Calculated properties

non-crystalline Ga-Zn oxide of metal composition Ga:Zn = 1:5, Ga atom (neighbours O at 1.83, 1.89 and 1.89 Å; nearest metal Zn at 2.73 Å; 1.82 Å from the defect) with the most spin in its sphere at an O vacancy holding one H (charge 0; as H on metal; the missing O was bonded to 2 Ga and 1 Zn; nearest metals Ga at 1.8 Å, Ga at 1.8 Å, Zn at 1.9 Å, Zn at 3.3 Å and Zn at 3.4 Å) / HSE06 on r²SCAN geometries (remark: not checked against measurements; a learned potential made the glass; it may ionize in a larger cell; this method's Ga and In couplings were 30 to 70% too small in two measured radicals; the isotropic part lacks core polarization; this form is never the stable one in HSE06) / Ga-69 isotropic HFCC 3072 MHz / principal ⁶⁹Ga hyperfine coupling constant of smallest magnitude 2987 MHz / principal ⁶⁹Ga HFCC (middle in magnitude) 2988 MHz / largest-magnitude principal value of the ⁶⁹Ga hyperfine tensor 3240 MHz
non-crystalline Ga-Zn oxide of metal composition Ga:Zn = 5:1, Ga atom (neighbours O at 1.83, 1.85 and 1.87 Å; H at 1.61 Å; nearest metal Ga at 3.09 Å; 1.61 Å from the defect) at an O vacancy holding one H (charge 0; as H on metal; the missing O was bonded to 3 Ga; nearest metals Ga at 2.0 Å, Ga at 2.0 Å, Ga at 2.1 Å, Ga at 3.2 Å and Ga at 3.4 Å) / r2SCAN meta-GGA (remark: not checked against measurements; a learned potential made the glass; it may ionize in a larger cell; this method's Ga and In couplings were 30 to 70% too small in two measured radicals; the isotropic part lacks core polarization; this form is never the stable one in HSE06) / Ga-69 isotropic HFCC 238 MHz / principal ⁶⁹Ga hyperfine coupling constant of smallest magnitude 229 MHz / principal ⁶⁹Ga HFCC (middle in magnitude) 229 MHz / largest-magnitude principal value of the ⁶⁹Ga hyperfine tensor 256 MHz
non-crystalline Ga-Zn oxide of metal composition Ga:Zn = 2:1, Ga atom (neighbours O at 1.82, 1.84, 1.88 and 1.89 Å; nearest metal Ga at 2.94 Å; 4.28 Å from the defect) at an O vacancy holding one H (charge 0; as H on metal; the missing O was bonded to 2 Ga and 1 Zn; nearest metals Ga at 1.8 Å, Ga at 2.0 Å, Zn at 2.4 Å, Ga at 3.6 Å and Ga at 3.6 Å) / LAK on r²SCAN geometries (remark: not checked against measurements; a learned potential made the glass; it may ionize in a larger cell; the isotropic part lacks core polarization; this form is never the stable one in HSE06) / Ga-69 isotropic HFCC 89.0 MHz / principal ⁶⁹Ga hyperfine coupling constant of smallest magnitude 86.0 MHz / principal ⁶⁹Ga HFCC (middle in magnitude) 86.0 MHz / largest-magnitude principal value of the ⁶⁹Ga hyperfine tensor 96.0 MHz
non-crystalline Ga-Zn oxide of metal composition Ga:Zn = 1:1, Ga atom (neighbours O at 1.82, 1.82, 1.86 and 1.91 Å; nearest metal Zn at 3.08 Å; 4.43 Å from the defect) at an O vacancy (charge +1; the missing O was bonded to 2 Ga and 1 Zn; nearest metals Ga at 1.6 Å, Ga at 2.0 Å, Zn at 2.4 Å, Zn at 3.1 Å and Zn at 3.2 Å) / r2SCAN meta-GGA (remark: not checked against measurements; a learned potential made the glass; this method's Ga and In couplings were 30 to 70% too small in two measured radicals; the isotropic part lacks core polarization; this form is never the stable one in HSE06) / Ga-69 isotropic HFCC 39.7 MHz / principal ⁶⁹Ga hyperfine coupling constant of smallest magnitude 37.0 MHz / principal ⁶⁹Ga HFCC (middle in magnitude) 37.5 MHz / largest-magnitude principal value of the ⁶⁹Ga hyperfine tensor 44.5 MHz
amorphous In-Ga-Zn oxide (In:Ga:Zn = 2:3:1), metal with the most spin at an O vacancy (charge +1) / LAK on r²SCAN geometries (remark: not checked against measurements; a learned potential made the glass; the isotropic part lacks core polarization; such forms are almost never the stable ones; some sites may ionize in a larger cell) / max. A_iso(⁶⁹Ga) of 18 sites where that is Ga 2835 MHz / site-to-site 1σ variation in the isotropic hyperfine coupling of ⁶⁹Ga over the 18 sites where that is Ga 664 MHz
non-crystalline Ga-Zn oxide of metal composition Ga:Zn = 1:2, Ga atom (neighbours O at 1.81, 1.82, 1.88 and 1.90 Å; nearest metal Zn at 2.78 Å; 4.67 Å from the defect) at an O vacancy holding one H (charge 0; as H on metal; the missing O was bonded to 2 Ga and 1 Zn; nearest metals Zn at 1.7 Å, Ga at 2.1 Å, Ga at 2.1 Å, Ga at 3.4 Å and Zn at 3.4 Å) / r2SCAN meta-GGA (remark: not checked against measurements; a learned potential made the glass; it may ionize in a larger cell; this method's Ga and In couplings were 30 to 70% too small in two measured radicals; the isotropic part lacks core polarization; this form is never the stable one in HSE06) / Ga-69 isotropic HFCC 46.5 MHz / principal ⁶⁹Ga hyperfine coupling constant of smallest magnitude 44.4 MHz / principal ⁶⁹Ga HFCC (middle in magnitude) 44.7 MHz / largest-magnitude principal value of the ⁶⁹Ga hyperfine tensor 50.5 MHz